When gaseous HfOCl2 (name: dichlorooxohafnium) is calculated with ωB97M-V//ωB97X-D3(BJ), the energy change of the cation on relaxation from the neutral geometry is -0.77 eV and the ΔE for anion relaxation from the neutral equilibrium structure is -0.06 eV.
When the pre-reaction complex of the gas-phase oxidative addition RhCl(CO)<sub>2</sub> + N<sub>2</sub>H<sub>4</sub> → Rh(NH<sub>2</sub>)<sub>2</sub>Cl(CO)<sub>2</sub> (singlet) is calculated with ωB97X-D3(BJ), the molar entropy at 298 K and 1 bar referenced to the isolated reactants is -166.9 J/(mol K) and the Hirshfeld charge of the first reactant fragment is -0.21 e.
When TaSn<sub>2</sub> (space group Fddd) (r2SCAN structure, axes a < b < c) is calculated with r2SCAN, the a-axis ρ₀λ figure of merit in the constant-mean-free-path approximation is 18.9 ×10⁻¹⁶ Ω m², the ρλ along the b axis at constant λ is 15.1 ×10⁻¹⁶ Ω m², the ρλ along the c axis at constant λ is 23.5 ×10⁻¹⁶ Ω m² and the ρ<sub>0λ</sub> from the directionally averaged conductivity in the constant-mean-free-path approximation is 18.6 ×10⁻¹⁶ Ω m².
We ran PBE0-D3(BJ) on gaseous GaMe2(CH2SiMe3) and found that its dipole moment is 0.26 D, its HOMO level is -7.14 eV, its calculated HOMO/LUMO gap, ΔE<sub>H</sub>-L is 6.62 eV, its zero-point correction is 546.9 kJ mol⁻¹, its entropy at 298 K and standard pressure is 529 J/(mol K) and its strongest IR band position (harmonic) is 962 cm^-1.
When rhenium substituting for silicon (ReSi) in zinc-blende Si<sub>0.5</sub>Ge<sub>0.5</sub> (an ordered alloy, charge -1, atom: Si with 4 Ge at 2.40 to 2.41 Å, 3.9 Å from the defect) is calculated with r²SCAN ΔSCF (remark: such values missed their lab check; one k-point can split like atoms by about 0.3 eV; the frozen core may make Si's shifts 10 to 20% too large), the Si 2p binding energy shift with respect to the pristine bulk is -0.38 eV, the initial-state term of ΔE<sub>B</sub>(Si 2p) (defective minus perfect crystal) is -0.33 eV and the core-hole screening component of the silicon 2p XPS chemical shift vs. the defect-free crystal is -0.05 eV.
We ran transition-state theory on rev-vdW-DF2//r²SCAN+rVV10 on tetrakis(dimethylamido)hafnium adsorbed on a full inhibitor layer of CF3COOH (bound by CF3COOH → C2OF3* + O* + ½ H2; 3.4 per nm²), less one molecule per cell, on clean tungsten (110) surface (1.48 nm² cell) (remark: not checked against measurements; the adsorbed precursor is ionized, so this holds only at about one per cell; with estimated vibrations) and found that its Arrhenius E<sub>des</sub> for intact molecular desorption at 250 °C is 1.15 eV, its log10 of the rate coefficient for molecular desorption in s⁻¹ at 150 °C is 5.3, its log10 of the rate coefficient for molecular desorption in s⁻¹ at 250 °C is 8.0 and its log10 of the rate coefficient for molecular desorption in s⁻¹ at 350 °C is 9.7.
When wurtzite-structure Al<sub>0.67</sub>Sc<sub>0.33</sub>N with 50% of its cation sites occupied by Ga (stress-free, one quasi-random Ga24Sc16Al8N48 cell) is calculated with PBEsol, the piezoelectrically stiffened longitudinal sound velocity along the c axis is 7.25 km/s.
We ran r²SCAN+rVV10 on a C atom (in C3H7Cl2Si; bonded to 2 H, C and Si) of reacted Si(nPr)Cl3 (split into C3H7Cl2Si (on Hf and O) and Cl (on Hf)) on hydroxylated monoclinic HfO2(-111), with 2.3 terminal OH and 2.3 bridging OH per nm² (coverage 0.76 per nm²) (remark: other products may be lower) and found that its C-H bond distance is 1.10 Å, its C–C bond length is 1.54 Å, its C-Si bond distance is 1.84 Å and its height h above the top non-H atom of the adsorbate-free slab is 2.8 Å.
We ran transition-state theory on rev-vdW-DF2//r²SCAN+rVV10 on the reaction [C3H7O]* + Ru(EtCp)2 → EtCp* + [C3H7O]Ru(EtCp) (Ru(EtCp)2 = bis(ethylcyclopentadienyl)ruthenium) at a full inhibitor layer of isopropanol (bound by iPrOH → C3H7O* + ½ H2; 5.0 per nm²), less one molecule per cell, on clean TiN(100) surface (1.78 nm² cell, gas at 10 Pa) (remark: not checked against measurements; from a constrained structure, not a true saddle; with estimated vibrations) and found that its log10 of the forward rate constant from the adsorbed state (s⁻¹) at 250 °C is -44.2.
When ethanol adsorbed on Cu native-oxide surrogate, Cu<sub>2</sub>O(100) with 5.6 bridging OH per square nanometer (1.43 nm² cell) is calculated with r²SCAN+rVV10, the μ<sub>cell</sub>(after adsorption) − μ<sub>cell</sub>(before adsorption), positive for the positive end outward is -0.01 e Å, the ZPVE contribution to the adsorption energy is 0.05 eV and the ΔS<sub>ads</sub>^harm at 250 °C, 1 bar is -158 J/(mol K).
We ran ωB97M-V//ωB97X-D3(BJ) on the gas-phase dissociative ionization e⁻ + MoCpH(CO)2 → MoCpH(CO) + CO⁺ + 2 e⁻ (remark: not checked against measurements; a ground state's spin is unsure) and found that its thermochemical reaction threshold ΔE(0 K) is 16.12 eV.
We ran rev-vdW-DF2 on substitutional P at a lattice site 4.0 Å below the stepped Mo(321) surface and found that its P height above the topmost atoms of the clean surface is -4.08 Å, its off-site relaxation distance of phosphorus is 0.07 Å, its P–Mo nearest-neighbour distance is 2.65 Å, its atoms-in-molecules (AIM) charge of phosphorus is -0.86 e and its Δr<sub>max</sub> (host atoms) is 0.13 Å.
We ran transition-state theory on HSE06-D3(BJ)//r²SCAN+rVV10 with a ωB97M-V cluster correction on the etch step (*Si)2(*SiF)SnF + HF(g) → (*Si)2SnF2 + *SiHF (HF breaking the Sn-Si dimer bond; Sn in place of the reacting Si atom) on Si(100)-2×1 with the dangling bond of every dimer atom saturated by one F (1.18 nm² cell) (remark: r2SCAN+rVV10 missed its lab check on barriers) and found that its log10 of the rate of passage through the TS in s⁻¹ per free site from the gas-phase reactant at 1 Torr and 25 °C is -13.7, its log10 of the rate of passage through the TS in s⁻¹ per free site from the gas-phase reactant at 1 Torr and 250 °C is -6.6, its log10 of the rate of passage through the TS in s⁻¹ per free site from the gas-phase reactant at 1 Torr and 600 °C is -2.8, its base-10 logarithm of the first-order rate constant in s⁻¹ for reaction of the adsorbed reactant at 25 °C is -8.3, its base-10 logarithm of the first-order rate constant in s⁻¹ for reaction of the adsorbed reactant at 250 °C is 0.6 and its base-10 logarithm of the first-order rate constant in s⁻¹ for reaction of the adsorbed reactant at 600 °C is 5.3.
When gaseous MoO2(acac)2 (name: bis(acetylacetonato)dioxomolybdenum) is calculated with binary-encounter-Bethe (BEB) theory on Hartree-Fock orbitals with an ωB97M-V threshold (remark: not checked against measurements; Hartree-Fock's electronic state may differ from DFT's), the k<sub>iz</sub> (Maxwellian, T<sub>e</sub> = 2 eV) is 5.1e-16 m³/s, the k<sub>iz</sub> (Maxwellian, T<sub>e</sub> = 3 eV) is 4.3e-15 m³/s, the k<sub>iz</sub> (Maxwellian, T<sub>e</sub> = 5 eV) is 3.1e-14 m³/s and the k<sub>iz</sub> (Maxwellian, T<sub>e</sub> = 10 eV) is 1.8e-13 m³/s.
When the reaction Hf(CH3)* + F* + CH4(g) → Hf(CH3)2* + HF(g) at a top Hf atom (originally bonded to 6 F) on amorphous-state HfF<sub>4</sub> (1.39 nm² cell) is calculated with HSE06-D3(BJ)//r²SCAN+rVV10 (remark: not checked against measurements; one site of one small amorphous model), the ligand-uptake reaction energy is 2.25 eV.
We ran r²SCAN+rVV10 on the reaction CH3* → CH2* + H* (decomposition of an adsorbed fragment; the group's H moves to a surface Si atom that is two bonds from its site) at two neighbouring atoms of a step's edge (Si-CH3 and bare Si) on H-covered 4H-SiC(000-1) with bilayer steps, apart from the reacting sites (2.62 nm² cell) and found that its R(H-Si) in the transition-state geometry, new bond is 1.71 Å, its TS bond length of the C–H bond that is cleaved is 1.64 Å and its lower limit of the transition-state imaginary frequency is 1511 cm^-1.
We ran r²SCAN-D4//ωB97X-D3(BJ) on gaseous GaCl(NH2) (name: amidochlorogallium) (remark: not checked against measurements) and found that its vertical ionization potential is 8.83 eV, its adiabatic IP is 7.58 eV, its vertical electron affinity is 1.60 eV, its adiabatic electron affinity EA_ad is 2.18 eV and its VDE of the anion is 2.74 eV.
When Sn at the (11-22)[1-100] symmetric tilt grain boundary in hcp Ru (substituting for Ru 2.3 Å from the boundary plane, one solute atom per 0.95 nm²) is calculated with r2SCAN (remark: this method missed its lab check), the energy of the segregated solute minus that of the solute on a substitutional site in bulk Ru is -0.16 eV.
We ran LAK on r²SCAN geometries on a Zn atom (bonded to 4 O; 2.71 Å from the defect) at interstitial H (charge -1; as a hydroxyl; nearest metals Ga at 2.4 Å, Zn at 2.7 Å, Ga at 2.8 Å, Zn at 2.8 Å and Zn at 3.0 Å) in amorphous 3:1:1 indium-gallium-zinc oxide (remark: such values missed their lab check; a learned potential made the glass; it may ionize in a larger cell; metals trap two of the electrons, and in HSE06 such forms are almost never as stable as charge +1; includes a lasting rearrangement of the glass) and found that its nuclear quadrupole coupling constant C_Q of ⁶⁷Zn is -15.5 MHz.
We ran PBEsol on r²SCAN geometries on V<sub>Rh</sub> migration in Rh (space group Fm-3m) (self-diffusion) (remark: not checked against measurements) and found that its migration barrier in all three dimensions is 2.09 eV.
When the reaction O-H* + Ru(tmm)(CO)3 → O-Ru(CO)3(tmm·H)* (Ru(tmm)(CO)3 = tricarbonyl(trimethylenemethane)ruthenium) at a full inhibitor layer of ethanol (bound by EtOH + OH* → C2H5O* + H2O; 4.7 per nm²), less one molecule per cell, on a-Ta<sub>2</sub>O<sub>5</sub> with an OH site density of 4.7 sites/nm² (1.27 nm² cell, gas at 10 Pa) is calculated with transition-state theory on r²SCAN+rVV10 (remark: not checked against measurements; one patch of a glass that a learned potential made; the product can fall back, so it assumes a further step that takes 1 s; the slab has a lower form; with estimated vibrations), the log10(net TOF / s⁻¹) at 150 °C, without competing reactions is -7.8, the log10(net TOF / s⁻¹) at 250 °C, without competing reactions is -7.1 and the log10(net TOF / s⁻¹) at 350 °C, without competing reactions is -8.1.
We ran transition-state theory on r²SCAN+rVV10 on the reaction O-H* + MoOCl4 → O-MoOCl3* + HCl at a full inhibitor layer of (dimethylamino)trimethylsilane (bound by SiMe3(NMe2) + H* → SiC3H9* + C2H7N; 2.8 per nm²), less one molecule per cell, on a-SiO<sub>2</sub> with an OH site density of 4.1 sites/nm² (1.45 nm² cell, gas at 10 Pa) (remark: not checked against measurements; one patch of a glass that a learned potential made; the slab has a lower form; with estimated vibrations) and found that its log10(net TOF / s⁻¹) at 250 °C, without competing reactions is -3.1, its log10(net TOF / s⁻¹) at 400 °C, without competing reactions is -2.5 and its log10(net TOF / s⁻¹) at 550 °C, without competing reactions is -2.1.
We ran CCSD(T)//ωB97X-D3(BJ) on the ionizing collision of an electron with a free WSCl<sub>4</sub> molecule producing WCl<sub>4</sub> + S⁺ + 2e (remark: not checked against measurements; some of this molecule's thresholds have a large triples correction) and found that its thermochemical reaction threshold ΔE(0 K) is 14.35 eV.
When an ordered monolayer of the phosphonic acid C18H39O3P (R-PO(OH)2 → RPO3* + H2, R = octadecyl) on bare Cu(111) (4.55 molecules per nm², 1 per cell) is calculated with r²SCAN+rVV10 on rev-vdW-DF2 geometries (remark: this kind of calculation missed its lab check; such changes were mostly too negative), the work function change upon coating is -1.15 eV.